Mo₃TiCN₃ (space group P3m1, trigonal) | AM05 | calculated band gap 0.00 eV
ZrSnPb₂O₆ (space group P4/mmm, tetragonal) | HSE06@PBE | calculated band gap 3.58 eV
TaAs (space group Fm-3m, cubic) | DFT-HSE06 | calculated band gap 0.00 eV
GaPb₂SbO₆ (space group P4/mmm, tetragonal), -2% (100) biaxial strain | PBE0@PBE | calculated band gap 2.45 eV